DFT results

| formula | symmetry | theory | ρ [g/cm3] | mean NN distance [angstrom] | unit-cell parameter a [angstrom] | c-axis length [angstrom] | average nearest-neighbor distance at the 12-coordinate Ni site [angstrom] | lab value |
|---|---|---|---|---|---|---|---|---|
| nickel monoaluminide (NiAl) | No. 187 | DFT (PBE) | 5.649 | 2.486 | 2.761 | 3.816 | 2.623 | NiAl (Pm-3m): density 5.86 g/cm³ |